Calculated properties

formula; space group; case; measured; functional; remark; result
Au; Fm-3m; (111) surface, 11.8 Å film; Au (fcc, Fm-3m): mean surface energy = 1.4 J/m² (solid surface tension); r2SCAN+D3(BJ); doubtful: it includes the strain energy of another functional's geometry; γ_surf 1.20 J m⁻²
orthorhombic Mg2SnSe3; Immm; Sn-site Ga (Ga_{Sn}), substitution level 1/5; -; DFT-PBEsol; -; substitution energy 0.08 eV
trigonal GaSc2N3; P3m1; neutral vacant Ga site (Va_{Ga}) (site 1 of 2), cell size N_atoms = 36; -; DFT-PBE; -; "M_tot per cell 3 Bohr magnetons; largest atomic spin magnetic moment 0.576 Bohr magnetons"
hexagonal CoFe; P-6m2; -; -; DFT-r2SCAN; doubtful; "N(E) within ~0.2 eV of E_F 1.651 states/eV per atom; Fermi velocity averaged over the Fermi surface 2.653 10⁵ m/s"
Ge2Bi2Te5; Cm; -; -; DFT-PBE; -; mean atomic volume 34.1 Å^3/atom
Ta4NbVN6; P-6; -; -; DFT-PBEsol; -; "N(E) within ~0.4 eV of E_F 0.202 states/eV per atom; mixing energy relative to Ta2VN3 and Ta2NbN3 in the P-6 structure 1.034 meV per atom"
tetragonal Li2MnCoP2; P-4m2; -; -; SevenNet-l3i5 (machine-learned potential); -; mean atomic volume 13.4 Å^3/atom
pyrite-type OsSe2 (001) surface; -; 8.9 Å thin film; -; DFT-PBEsol; -; valence band maximum below the vacuum level 4.81 eV
monoclinic WTeS; C2/m; two-dimensional structure, 2 ML; -; vdW-DF2; -; EA 4.05 eV
KBBF (KBe2BO3F2); -; neutral vacant Be site (Va_{Be}), 36-atom supercell, elemental reference states; -; revPBE; doubtful: it includes the strain energy of another functional's geometry; E_form 9.70 eV
alpha-GeTe (11-20) surface; R3m; 10.4 Å thin film; -; DFT-PBEsol; -; γ_surf 0.40 J m⁻²
rhombohedral Sn4GeSeTe4; R3m; -; -; DFT-PBEsol; -; "lattice parameter a 4.332 Å; unit-cell parameter c 53.56 Å; theoretical density 6.506 g cm⁻³; nearest-neighbor distance averaged over all atoms 2.988 Å; separation of the closest pair of atoms 2.897 Å"
triclinic Sb4Se3Te3; P1; neutral vacant Sb site (Va_{Sb}) (site 1 of 4), cell size N_atoms = 30; -; PBE+D3(BJ); -; "mean radial shift ⟨Δr⟩ of the defect's first neighbours (negative if inward) -0.064 Å; largest displacement of a host atom 0.167 Å"
rhombohedral HfSiC2 (11-20) surface; R3m; 8.2 Å thin film; -; HSE06@PBE; -; theoretical direct gap E_g,dir 1.599 eV
hexagonal Mo3CrN4 (11-20) surface; P-6m2; 4.2 Å thin film; -; DFT-PBE; doubtful; work function Φ 4.09 eV
cubic CsCdCl3; -; -; -; RPBE; -; "v_L (polycrystal) 3.512 km/s; transverse sound velocity v_t of the polycrystalline aggregate 1.885 km/s; Debye temperature from elastic constants 198.6 K"
zinc-blende SiGe (110) surface; -; H-terminated 7.8 Å slab; -; DFT (LDA); -; valence band maximum below the vacuum level 4.57 eV
Ga8Se5S3; -; sheet; -; r2SCAN+D3(BJ); doubtful; valence band maximum below the vacuum level 6.30 eV
orthorhombic W2C; -; -; -; DFT-PBE; -; N(E) within ~0.4 eV of E_F 0.490 states/eV per atom
CuAu-type InGaAs2; -; Ga-site Ti (Ti_{Ga}), substitution level 1/8; -; DFT-PBEsol; -; "lattice parameter a 4.171 Å; unit-cell parameter c 5.878 Å; average of the 4 shortest interatomic distances from the doping site 2.500 Å; change in cell volume per atom 0.317 %"
CuBiOTe; P4/nmm; (100) surface, 10.0 Å film; -; PBE+rVV10L; doubtful: it includes the strain energy of another functional's geometry; γ_surf 0.55 J m⁻²
Ba3Cd2Sb4; C2/m; (010) surface, 7.4 Å film; -; DFT-PBE; -; "nearest-neighbor distance averaged over all atoms 3.031 Å; height difference between the highest and lowest nuclei in the film 5.462 Å; separation of the closest pair of atoms 2.789 Å"
alpha-NaFeO2-type KBiS2; -; neutral interstitial Cu atom (Cu_{i}), cell size N_atoms = 28; -; DFT-r2SCAN; -; largest displacement of a host atom 0.239 Å
triclinic ScInGa4Al6N12; P1; -; -; DFT-r2SCAN; doubtful; directionally averaged hole effective mass (harmonic mean) 0.706 m_e